First-principles data

| Compound | Space group | Case | Method | Result | experiment |
|---|---|---|---|---|---|
| trigonal Al3GaN2P2 | P3m1 | (11-20) in-plane biaxial strain of -0.75% | HSE12 | theoretical smallest direct gap 0.328 eV | - |
| tetragonal Na2K2PoSe | P4/nmm | - | HSE06 | theoretical smallest direct gap 2.047 eV; hole mass (harmonic mean over directions) 0.678 m_e | - |
| orthorhombic AuYOS | Cmme | with the lattice vectors of LaAuOS | evGW0@PBEsol | theoretical smallest direct gap 1.083 eV | - |
| triclinic CdMgGe2As4 | P1 | - | PBEsol | theoretical smallest direct gap 0.208 eV | - |
| SrAg2SnS3Se | P1 | +1.5% uniaxial strain along [010] | HSE06 | theoretical smallest direct gap 1.873 eV; energy relative to the unstrained cell 0.347 meV/atom; uniaxial stress, positive in tension 0.304 GPa | - |
| hexagonal SbSeCl | P6_3mc | - | QSGW | theoretical smallest direct gap 2.042 eV | - |
| Rb2Sb2TeSe3 | P1 | - | HLE17 | theoretical smallest direct gap 1.999 eV | - |
| monoclinic La4SiGeBr4 | P2/m | shear strain of +1.2% between the [100] and [010] directions | rev-vdW-DF2 | theoretical smallest direct gap 0.314 eV | - |
| cubic SnMg2Se4 | Fd-3m | - | MN15 | theoretical smallest direct gap 2.034 eV | - |
| orthorhombic Sc2S2Se | Immm | shear strain of +3% between the [001] and [100] directions | DD-RSH-CAM | theoretical smallest direct gap 2.836 eV | - |
| chalcopyrite silver indium disulfide | I-42d | -1.5% axial strain in the [110] direction | HSE06 | theoretical smallest direct gap 1.558 eV; hole mass (harmonic mean over directions) 0.442 m_e | unstrained AgInS2 (tetragonal chalcopyrite, I-42d): band gap 1.87 eV |
| Li9BiSb2 | Immm | -1.5% biaxial strain in the (001) plane | evGW@r2SCAN | theoretical smallest direct gap 1.387 eV | - |